DFT results

At the DFT-r2SCAN level, trigonal Sc7GaN7 (P3m1) shows a Wulff shape elongation of 1, an equilibrium crystal shape (ECS) flatness of 1.14, a Wulff-shape surface energy Σγ_hkl A_hkl/ΣA_hkl of 1.39 J/m2, a formation energy of a 5 nm nanoparticle of -1.768 eV per atom and a sphericity Ψ of the equilibrium particle shape of 0.83.
According to DFT-HSE06, monoclinic Ba5Ag2As2S (C2/m) has a theoretical E_gap of 1.1 eV.
At the DFT-r2SCAN level, rhombohedral NdSmAl2O6 (R32) shows a ρ of 7.03 g/cc and a ΔE vs. competing phases of 3 meV per atom.
At the r2SCAN+rVV10 level, orthorhombic InGa2AsSe3 (Pmm2) shows a bulk modulus of 41 GPa.
At the DFT-r2SCAN level, a (0 0 1)-oriented surface of tetragonal LiAlC (P4/nmm) shows an E_vac − E_VBM of 2.3 eV.
According to DFT-PBEsol, a (1 1 2)-oriented surface of orthorhombic La2Au (Pnma) has a surface energy per unit area of 0.9 J/m2.
At the HSEsol level, rhombohedral LaNiF6 (R-3) shows a ΔH_f of -3.1 eV per atom.
According to DFT-r2SCAN, K4Zn2OS3 (Cm) has a magnetization M of 0.0 μB per atom.
According to PET-MAD, in a cluster expansion on structures that the potential relaxed and DFT didn't, Li10Mg9Ta4O24 (P1) (pair: Li Mg) has an ordering energy ΔE_ord (CE trained on ML potential energies) of 20 meV per atom.
At the r2SCAN+rVV10 level, tetragonal SrTh3RuS3 (P4/mmm) shows a magnetization M of 0.0 μB per atom.
At the r2SCAN+rVV10 level, orthorhombic TcB3O8 (P2_12_12_1) shows a mean atomic volume of 14 Å³ per atom.
According to r2SCAN+rVV10, orthorhombic CsOsO4 (Pbcn) has a highest magnetic moment on any atom of 0.29 Bohr magnetons, a magnetization of 0.00 T and a ferromagnetic stabilization energy relative to the lowest competing magnetic order of -4 meV per magnetic atom.